Computed values

RhSr2BaO5 in Immm, no. 71 by HSE06 hybrid DFT => calculated E_g 0.00 eV